Simulation summary

Ca2Cu2Ga (space group Immm), (100) surface, 8.5 Å film; MACE-MPA-0 (machine-learned potential); surface energy: 0.76 J/m²
orthorhombic ScYGe2 (space group Pmc21), (010)-oriented surface, 16.7 Å film; PBEsol; work function: 3.52 eV
Pt3Se4Te2, free-standing 2D crystal; TM (remark: doubtful); ionization potential: 5.04 eV
Cu2ZnSnS4 (space group I-42m), Re substituting for Sn, 1 in 5; LDA (remark: doubtful: it includes the strain energy of another functional's geometry); substitution energy: 2.00 eV